First-principles data

formula, system, functional, result
otherwise H-saturated Si(110), "reaction SiHCl3(g) → SiHCl2* + Cl* (dissociative adsorption; SiHCl2 goes to the Ge atom and Cl to the Si atom) at two bonded surface atoms (bare Si and bare Ge), A = 1.25 nm² per surface cell", r²SCAN+rVV10, Si-Ge internuclear distance across the new bond in the optimized product structure 2.40 Å; Cl-Si internuclear distance across the new bond in the optimized product structure 2.09 Å
clean (111) surface of germanium in its 2×2 adatom reconstruction, "reaction SiH4(g) → SiH3* + H* (dissociative adsorption; SiH3 goes to the Ge rest atom and H to the Ge adatom) at an adatom and the nearest rest atom (bare Ge and bare Ge), A = 1.66 nm² per surface cell", r²SCAN+rVV10, Si-Ge internuclear distance across the new bond in the optimized product structure 2.38 Å; H-Ge internuclear distance across the new bond in the optimized product structure 1.55 Å